Calculated properties

Rh (space group Fm-3m), Pb on Rh's site by r²SCAN => point-defect relaxation volume from a 216-site supercell calculation 8.6 Å^3, nearest defect atom–Rh distance 2.76 Å, Q_Bader(Pb), defect atom 0.60 e